r2SCAN gives tetragonal MoWSi4 [P4/nmm] (+1% (001) biaxial strain) a DOS within ~0.4 eV of EF of 0.091 states/eV per atom, an elastic strain energy of 4.182 meV per atom and an avg. in-plane stress (+ = tension) of 5.009 GPa. PBEsol predicts that TiNbCu4Al2 [P4/mmm] has a DOS within ~0.4 eV of EF of 0.603 states/eV per atom, a spin polarisation in the vicinity of the Fermi level of 0.95 % and a maximum local spin moment of 0.418 μB. HSE06 predicts that PbNb6Se16 [Amm2] has a DOS within ~0.4 eV of EF of 0.285 states/eV per atom. r2SCAN+D3(BJ) predicts that trigonal ZrSn3S5Te3 [P3m1] has a DOS within ~0.4 eV of EF of 0.217 states/eV per atom. vdW-DF2 predicts that orthorhombic MgFePd6 [Cmcm] has a DOS within ~0.4 eV of EF of 0.940 states/eV per atom, a spin polarisation in the vicinity of the Fermi level of -25.62 % and a maximum local spin moment of 3.109 μB. rVV10 gives Tl2Te5 [C2/c] a DOS within ~0.4 eV of EF of 0.413 states/eV per atom. LAK gives monoclinic PtNiSi2 [Pm] (+0.8% (001) biaxial strain) a DOS within ~0.4 eV of EF of 0.265 states/eV per atom. r2SCAN gives monoclinic TaMo6Cr [C2/m] (Cmmm-ordered) a DOS within ~0.4 eV of EF of 0.547 states/eV per atom. N12 gives orthorhombic Li5Ir6Al [Immm] a DOS within ~0.4 eV of EF of 0.885 states/eV per atom. vdW-DF2 predicts that trigonal TaMoCN [P3m1] (P3m1-ordered, unlike-pair fraction 6%) has a DOS within ~0.4 eV of EF of 0.391 states/eV per atom. WC predicts that monoclinic NiVO4 [P2/c] (external pressure of 1.5 GPa) has a DOS within ~0.4 eV of EF of 0.422 states/eV per atom, a spin polarisation in the vicinity of the Fermi level of 40.26 % and a maximum local spin moment of 0.700 μB. PBEsol predicts that orthorhombic W2Pd2AgAu [Imma] (external pressure of 4 GPa) has a DOS within ~0.4 eV of EF of 0.443 states/eV per atom. LDA predicts that Ge3Sc2Se3Te3 [R3m] has a DOS within ~0.4 eV of EF of 0.234 states/eV per atom. HSE06 predicts that orthorhombic SnSe2 (tin diselenide) [Pbca] has a DOS within ~0.4 eV of EF of 0.201 states/eV per atom. HSE06 predicts that hexagonal CrSnO2 [P63/mmc] (up-up-down-down antiferromagnetic order) has a DOS within ~0.4 eV of EF of 0.073 states/eV per atom, a maximum local spin moment of 2.911 μB and an energy relative to the ferromagnetically initialized state of 0.219 meV per Cr atom. TM gives Zr2VCo2Cu [C2/m] a DOS within ~0.4 eV of EF of 1.078 states/eV per atom. MS1 gives tetragonal Zr2Ta2FeCo [P4212] a DOS within ~0.4 eV of EF of 1.058 states/eV per atom. r2SCAN predicts that Ti3TaAl2N2 [P3m1] has a DOS within ~0.4 eV of EF of 0.404 states/eV per atom. PBEsol gives monoclinic CoAuInSb [Pm] (Pm-ordered, unlike-pair fraction 50%) a DOS within ~0.4 eV of EF of 0.605 states/eV per atom and a ΔE relative to the Pmn21 configuration of -4.522 meV per atom. PBEsol predicts that orthorhombic Zr3Mo13 [Amm2] (with the lattice vectors of V3Mo13) has a DOS within ~0.4 eV of EF of 0.607 states/eV per atom. vdW-DF3-opt1 gives monoclinic Ta2WSnS8 [Cm] a DOS within ~0.4 eV of EF of 0.389 states/eV per atom. r2SCAN+D3(BJ) predicts that orthorhombic TiRuSi [Pnma] (remark: doubtful: the average over energy may be far from the value at the Fermi level itself, and can even change the other way) has a DOS within ~0.4 eV of EF of 0.435 states/eV per atom. r2SCAN predicts that tetragonal SrCaNi8Sn4 [I422] has a DOS within ~0.4 eV of EF of 0.691 states/eV per atom. r2SCAN gives cubic CdIn3Ir4Rh4Al4 [P-43m] a DOS within ~0.4 eV of EF of 0.323 states/eV per atom.